| crystal | space group | system | functional | result |
|---|---|---|---|---|
| Co3Ni3P2As4 | Cm, No. 8 | (010) biaxial strain, ε = -0.8% | PBEsol | maximum first-shell As–neighbour separation r_max 2.467 Å; strain component in the direction normal to (010) 0.857 % |
| modderite (cobalt arsenide) | - | (001) biaxial strain, ε = +3% | PBE | maximum first-shell As–neighbour separation r_max 2.501 Å; strain component in the direction normal to (001) -3.129 % |
| PtNiAlAs | Pmn21 | - | PBE | maximum first-shell As–neighbour separation r_max 2.878 Å |
| In7GaP4As4 | Pmm2, No. 25 | (001) biaxial strain, ε = +0.8% | PBE | maximum first-shell As–neighbour separation r_max 2.674 Å; strain component in the direction normal to (001) -0.906 % |
| BaZn2As2 | Pnma, No. 62 | under uniaxial strain of +3% in the [100] direction | LDA | maximum first-shell As–neighbour separation r_max 2.569 Å; mean transverse strain ε_trans -0.758 % |
| InGaAlAs3 | Pmm2, No. 25 | under uniaxial strain of +0.75% in the [001] direction | PBEsol | maximum first-shell As–neighbour separation r_max 2.616 Å |
| GaAl5As6 | Pmm2, No. 25 | (001) biaxial strain, ε = -3% | PBE | maximum first-shell As–neighbour separation r_max 2.464 Å; strain component in the direction normal to (001) 2.717 % |
| In4As3Sb | Amm2, No. 38 | (001) biaxial strain, ε = -1.5% | PBEsol | maximum first-shell As–neighbour separation r_max 2.673 Å; strain component in the direction normal to (001) 1.646 % |
| GaAl2As3 | Imm2, No. 44 | 1.5 GPa | PBEsol | maximum first-shell As–neighbour separation r_max 2.444 Å; volume change -1.983 % |
| CdAsTe3 | C2/m, No. 12 | (001) biaxial strain, ε = -1% | PBE+D3(BJ) | maximum first-shell As–neighbour separation r_max 2.569 Å; strain component in the direction normal to (001) 0.549 % |
| Tl3AsSe2S | Cm, No. 8 | (001) biaxial strain, ε = +1.5% | PBEsol | maximum first-shell As–neighbour separation r_max 2.428 Å; strain component in the direction normal to (001) -1.587 % |
| In6AlPAs6 | Cm, No. 8 | (010) biaxial strain, ε = +2% | r2SCAN | maximum first-shell As–neighbour separation r_max 2.690 Å; strain component in the direction normal to (010) -1.230 % |